DFT results

- Sr2CdTeO6 (C2/m): DFT-r2SCAN average electron effective mass 0.38 m_0
- RbLiSnF6 (P312): DFT-r2SCAN average electron effective mass 0.75 m_0
- Cs2SrSn2S4 (C2/m): DFT-PBEsol average electron effective mass 0.41 m_0
- BeZnGe$_{2}$As$_{4}$ (#82): DFT-PBEsol average electron effective mass 0.20 m_0